{"formula": "bare W(100)", "case": "one impact of a neutral 25 eV He atom, incident along the normal, on a line that passes 0.81 Å from W at the top and 1.67 Å from W 1.5 Å below the top, slab at 0 K, at the moment of the greatest force on the projectile", "xc": "r²SCAN", "remark": "not checked against measurements; one trajectory, not a mean", "PE vs. resting slab + distant projectile [eV]": 21.65}
{"formula": "clean (111)-oriented platinum surface", "case": "one impact of a neutral 6.8 eV Xe atom, projectile launched 45° from the normal, aimed to miss one top-layer platinum atom by 1.53 Å and another by 1.54 Å, 0 K substrate, taken when the projectile feels the strongest force", "xc": "PBEsol on r²SCAN geometries", "remark": "not checked against measurements; one trajectory, not a mean", "PE vs. resting slab + distant projectile [eV]": 1.95}
{"formula": "clean Si(100) (p(2×2), buckled dimers)", "case": "one impact of a neutral 35 eV Ar atom, incident along the normal, on a line that passes 1.79 Å from Si at the top and 0.84 Å from Si 1.4 Å below the top, slab at 0 K, at the moment of the greatest force on the projectile", "xc": "RPBE on r²SCAN geometries", "remark": "not checked against measurements; one trajectory, not a mean", "PE vs. resting slab + distant projectile [eV]": 12.15}
{"formula": "fluorinated monoclinic HfO2(-111), with 18.3 F per nm²", "case": "one impact of a neutral 25 eV F atom, incident along the normal, on a line that passes 1.14 Å from F 1.0 Å above the top and 1.30 Å from Hf 0.5 Å below the top, slab at 0 K, at the moment of the greatest force on the projectile", "xc": "r²SCAN+rVV10 on r²SCAN geometries", "remark": "not checked against measurements; one trajectory, not a mean", "PE vs. resting slab + distant projectile [eV]": 11.36}